DFT results

formula & symmetry & case & functional & remark & result & measured \\
\hline
Ag$_3$Cu$_4$Al$_5$ & Cmm2, No. 35 & pressure: 10 GPa & DFT (PBEsol) & - & longest Al bond length in the first coordination shell 3.124 Å; (V − V$_0$)/V$_0$ -7.207 % & - \\
CrSe & P63/mmc & - & MS2 & not the ground state & net spin moment 1.68 Bohr magnetons per atom & - \\
ordered W$_{0.5}$Mo$_{0.5}$O$_3$ & P2$_1$, No. 4 & [010] axis strained uniaxially by -2.25% & PW91 & doubtful & m$_e$* 0.57 mₑ & - \\
AlB2N3 & R32 & - & rVV10 & - & mean atomic volume 10.9 Å³/atom & - \\
LiCoMnO$_3$ & P$\bar{1}$, No. 2 & - & PBE+U & - & ΔH$_f$ -1.67 eV per atom & - \\
Cs$_2$CuScCl$_6$ & P$\bar{3}$m1, No. 164 & - & WC & - & calculated lowest direct band-gap energy E$_{dir}$ 1.757 eV & - \\
MgTe & P63mc & - & HSE06@PBE & - & calculated band-gap energy 3.26 eV & MgTe (phase not stated): band gap = 3.49 eV \\
CsTl$_2$FeF$_6$ & Fm$\bar{3}$m, No. 225 & - & PBE+U & - & ΔH$_f$ -2.45 eV per atom & - \\
PtAuAg$_2$Zn$_4$ & Pmmm, No. 47 & - & PET-OMat-S (machine-learned potential) & doubtful: it relaxed to a cell whose proportions differ from the given one's by over 8% & K$_0$ 106 GPa & - \\
TaTi$_2$N$_3$ & R32, No. 155 & - & r2SCAN meta-GGA & - & mean atomic volume 10.1 Å³/atom & - \\
BiSb$_3$Se$_4$Te$_2$ & Pm, No. 6 & - & HSEsol & - & calculated lowest direct band-gap energy E$_{dir}$ 0.519 eV & - \\
HgGeSb$_2$ & R3m, No. 160 & [0001] axis strained uniaxially by +1.6% & MACE-MPA-0 (machine-learned potential) & - & strain energy per atom 0.937 meV per atom; uniaxial stress (tension positive) 0.570 GPa & - \\